When MoTi3NiSi7 (No. 25) (constrained to the MoCo3NiSi7 lattice) is calculated with GGA-PBEsol, the DOS near EF (about ±0.4 eV) is 0.491 states/eV per atom. When Pd6PbSb (No. 12) (C2/m atomic arrangement) is calculated with GGA-PBEsol, the DOS near EF (about ±0.4 eV) is 0.440 states/eV per atom and the energy relative to the ordered P4/mmm structure is -0.239 meV per atom. When VCoCd2 (No. 123) is calculated with r2SCAN meta-GGA, the DOS near EF (about ±0.4 eV) is 0.690 states/eV per atom, the spin polarization P close to the Fermi level is -40.24 % and the maximum atom-resolved spin moment is 2.534 μ_B. When LuSc5Se4Te4 (P-1) is calculated with r2SCAN meta-GGA, the DOS near EF (about ±0.4 eV) is 0.452 states/eV per atom. When Cd3SeTe2 (No. 164) (constrained to the Sn3SeTe2 lattice) is calculated with r2SCAN-L, the DOS near EF (about ±0.4 eV) is 0.405 states/eV per atom. When PbO2 (No. 62) (uniaxially strained by +3% along [010]) is calculated with GGA-PBEsol (remark: doubtful: the average over energy may be far from the value at the Fermi level itself, and can even change the other way), the DOS near EF (about ±0.4 eV) is 0.562 states/eV per atom. When RuCo2IrRh2Al6 (No. 25) is calculated with HSE06 hybrid DFT, the DOS near EF (about ±0.4 eV) is 0.134 states/eV per atom. When V15Fe (Cmmm) (at 4 GPa) is calculated with GGA-PBEsol, the DOS near EF (about ±0.4 eV) is 1.387 states/eV per atom. We ran GGA-PBEsol on LaY5Sb6 (No. 12) (shear strain of +4.5% between the [100] and [010] directions) and found that its DOS near EF (about ±0.4 eV) is 0.180 states/eV per atom, its strain energy is 6.980 meV per atom and its shearing stress (τ) is 1.673 GPa. When hexagonal Mg2Ni (shear strain of +1.5% between the [11-20] and [1-100] directions) is calculated with r2SCAN+rVV10, the DOS near EF (about ±0.4 eV) is 0.477 states/eV per atom. When PtSi (No. 62) (constrained to the PuSi lattice) is calculated with PBEsol+SOC, the DOS near EF (about ±0.4 eV) is 0.460 states/eV per atom. We ran r2SCAN meta-GGA on cubic ScB12 (at a pressure of 1.5 GPa) and found that its DOS near EF (about ±0.4 eV) is 0.076 states/eV per atom. We ran optB88-vdW on Mo2Co3Si (No. 194) (constrained to the Mn2Co3Si lattice) and found that its DOS near EF (about ±0.4 eV) is 1.294 states/eV per atom. We ran HSE06 hybrid DFT on PuB12 (No. 225) (uniaxially strained by +3% along [001]) and found that its DOS near EF (about ±0.4 eV) is 0.106 states/eV per atom, its spin polarization P close to the Fermi level is 16.27 % and its maximum atom-resolved spin moment is 4.305 μ_B. We ran BLYP on IrRh3Al12 (No. 44) (shear strain of +5.4% between the [100] and [001] directions) and found that its DOS near EF (about ±0.4 eV) is 0.209 states/eV per atom. When Nb2MnAu9 (No. 123) is calculated with GGA-PBEsol (remark: doubtful), the DOS near EF (about ±0.4 eV) is 1.153 states/eV per atom. When Fe2Ni9Pb (No. 123) is calculated with PBEsol+SOC, the DOS near EF (about ±0.4 eV) is 0.834 states/eV per atom, the maximum atom-resolved spin moment is 2.846 μ_B and the maximum magnitude of the site-projected orbital moment is 0.052 μ_B. When Pd2AuTl (No. 131) is calculated with GGA-PBEsol, the DOS near EF (about ±0.4 eV) is 0.363 states/eV per atom. When ZrTiN2 (C2) is calculated with DFT-LDA, the DOS near EF (about ±0.4 eV) is 0.408 states/eV per atom. We ran HSE06 hybrid DFT on U2RuGa8 (P4/mmm) (+2.4% uniaxial strain along [001]) (remark: not the ground state) and found that its DOS near EF (about ±0.4 eV) is 0.317 states/eV per atom, its spin polarization P close to the Fermi level is -3.15 % and its maximum atom-resolved spin moment is 2.372 μ_B. We ran r2SCAN meta-GGA on IrRhPt4Al8 (No. 10) and found that its DOS near EF (about ±0.4 eV) is 0.143 states/eV per atom, its Voigt–Reuss–Hill shear modulus is 98.17 GPa, its E_VRH is 249.4 GPa, its VRH Poisson's ratio is 0.270, its polycrystalline longitudinal sound velocity is 5.549 km s⁻¹ and its vt (polycrystal) is 3.113 km s⁻¹. When NpSi2 (No. 15) (under biaxial strain of +3% in the (001) plane) is calculated with DFT-LDA, the DOS near EF (about ±0.4 eV) is 2.007 states/eV per atom. When Ni2BiSbO8 (Immm) (on the lattice of Fe2BiSbO8) is calculated with r2SCAN meta-GGA, the DOS near EF (about ±0.4 eV) is 0.324 states/eV per atom and the maximum atom-resolved spin moment is 0.807 μ_B. When W8SiC3 (No. 166) is calculated with r2SCAN meta-GGA, the DOS near EF (about ±0.4 eV) is 0.570 states/eV per atom.